First-principles data

| formula | space group | system | theory | result |
|---|---|---|---|---|
| CaInCl$_{3}$ | Cmcm | neutral missing Cl atom (site 2 of 2), 30-atom supercell | rVV10 | net spin moment of the cell 1 μB; largest spin moment on one atom 0.121 μB |
| Pb$_{2}$Bi$_{2}$AsPO$_{10}$ | P1 | - | MACE-MPA-0 (machine-learned potential) | volume 16.6 Å³ per atom |
| Ga$_{3}$Al$_{5}$N$_{7}$As | Cm | substitutional Sn on the Ga site (site 1 of 3), on 1 of 6 sublattice sites | DFT-r2SCAN | density of states within about 0.4 eV of the Fermi level 0.071 states/eV per atom |
| Al5P3As2 | Cm | (010) surface, 5.9 Å film | DFT-PBEsol | ionization energy 5.51 eV |